Simulation summary

| crystal | symmetry | method | net spin moment [μ_B/atom] |
|---|---|---|---|
| AmCu3SrBaO6 | P4mm | r2SCAN | 0.00 |